First-principles data

At the DFT-r2SCAN level, Sr4MgSi2N6 (space group Fddd) shows a ν of the strongest IR band of 843 cm⁻¹, a maximum IR mode intensity of 2457 km/mol, a total intensity of the IR-active modes of 12373 km/mol and a wavenumber of the highest-lying longitudinal polar phonon of 927 cm⁻¹.

At the DFT-r2SCAN level, YTiTaO6 (space group P21/c) shows a ν of the strongest IR band of 529 cm⁻¹, a maximum IR mode intensity of 1107 km/mol, a total intensity of the IR-active modes of 11634 km/mol and a wavenumber of the highest-lying longitudinal polar phonon of 860 cm⁻¹.